At the EAM (force field) level, W6Ag (Fmmm) ((100) plane strained biaxially by +0.8%) shows an energy relative to the unstrained cell of 2.841 meV/atom and a mean in-plane stress, positive in tension of 3.471 GPa.
According to MACE-MPA-0 (machine-learned potential), ordered Hf0.25Zr0.5Ti0.25O2 (Pm) (-1.5% biaxial strain parallel to (010), zero out-of-plane strain) has an energy relative to the unstrained cell of 5.834 meV/atom and a mean in-plane stress, positive in tension of -5.472 GPa.
According to rigid-ion Morse (force field), Ni2SiO4 (dinickel orthosilicate) (Fd-3m) ((111) plane strained biaxially by +1.2%) has an energy relative to the unstrained cell of 3.275 meV/atom and a mean in-plane stress, positive in tension of 4.523 GPa.
At the GGA-PBEsol level, PtCo3GeSi3 (Pm) (+2.4% biaxial strain parallel to (001), zero out-of-plane strain) (remark: doubtful: it includes the strain energy of another functional's geometry) shows an energy relative to the unstrained cell of 37.66 meV/atom.
According to MACE-MPA-0 (machine-learned potential), CrN (chromium(III) nitride) (I4/mmm) (+2.4% biaxial strain parallel to (100), zero out-of-plane strain) has an energy relative to the unstrained cell of 7.561 meV/atom and a mean in-plane stress, positive in tension of 5.304 GPa.
According to GGA-PBE, In2GeSiO7 (Cm) ((001) plane strained biaxially by +3%) has an energy relative to the unstrained cell of 11.18 meV/atom and a mean in-plane stress, positive in tension of 4.781 GPa.
At the RPBE+D3 level, ordered Sn0.5Ge0.5C7 (P-4m2) ((001) plane strained biaxially by -0.5%) shows an energy relative to the unstrained cell of 0.871 meV/atom and a mean in-plane stress, positive in tension of -3.305 GPa.
At the rev-vdW-DF2 level, β-stannous selenide (Cmcm) (-2% strain applied along the [100] axis) shows an energy relative to the unstrained cell of 2.051 meV/atom and a uniaxial stress, positive in tension of -1.206 GPa.
At the GGA-PBE level, MgHfTa2O8 (C2) (+0.5% uniaxial strain along [001]) shows an energy relative to the unstrained cell of 0.266 meV/atom and a uniaxial stress, positive in tension of 1.593 GPa.
At the EAM (force field) level, Pd2Au (Immm) (+6.75% shear, axes [100] and [010]) shows an energy relative to the unstrained cell of 12.86 meV/atom and a shear stress of 4.007 GPa.
At the r2SCAN meta-GGA level, trigonal trimagnesium diantimonide ((11-20) plane strained biaxially by -1%) shows an energy relative to the unstrained cell of 1.387 meV/atom and a mean in-plane stress, positive in tension of -0.846 GPa.
According to GGA-PBE, Al2NP (P3m1) (+2.4% strain applied along the [1-100] axis) has an energy relative to the unstrained cell of 4.047 meV/atom and a uniaxial stress, positive in tension of 3.608 GPa.